crystal, symmetry, case, theory, maximum host-atom displacement [angstrom]
Zr3TiN2, Amm2, "neutral N interstitial, 24-atom cell", GGA-PBE, 0.175
HfO8Ti2Zr, "I-4, #82", "neutral O monovacancy (V_O) (site 1 of 2), 24-atom cell", GGA-PBEsol, 0.186
LiF (lithium fluoride), "Fm-3m, #225", "neutral O interstitial defect (O_i), 32-atom cell", GGA-PBEsol, 0.764
Al2AsGa2N2P, "P2, #3", "neutral O interstitial defect (O_i), 32-atom cell", r²SCAN, 0.707
Cd5Zn5S2Te8, P1, "neutral Zn interstitial, 40-atom cell", GGA-PBEsol, 1.153
O'3-sodium nickel oxide, "C2/m, #12", "neutral O self-interstitial (O_i), 36-atom cell", GGA-PBE, 0.390
rhombohedral graphite (carbon), -, "neutral H interstitial defect (H_i), under -0.75% of biaxial strain in the (0001) plane, 32-atom cell", rev-vdW-DF2, 0.295
GaInO3, "R-3, #148", "neutral In self-interstitial (In_i), 40-atom cell", GGA-PBEsol, 0.525
TiSi5C6, P3m1, "neutral H interstitial, 48-atom cell", GGA-PBEsol, 0.146
titanium dioxide-II, "Pbcn, #60", "neutral Li interstitial defect (Li_i), 24-atom cell", r²SCAN, 0.174
B2NAs, P-4m2, "neutral B vacancy, 32-atom cell", GGA-PBE, 0.362
Si5Sn3, "P-43m, #215", "neutral Li interstitial defect (Li_i), 32-atom cell", r²SCAN, 0.042
TaNbO5, Pm, "neutral Ta interstitial, 28-atom cell", GGA-PBEsol, 0.897
Ru2Th, "I41/amd, #141", "neutral Th-on-Ru antisite defect (Th_Ru), under +1% of biaxial strain in the (001) plane, 24-atom cell", GGA-PBEsol, 0.170
CdO4Zn3, "P3m1, #156", "neutral Zn self-interstitial (Zn_i), 32-atom cell", GGA-PBEsol, 1.252
Ge3Si3C2, P3m1, "neutral Si vacancy (site 1 of 3), 32-atom cell", r²SCAN, 0.236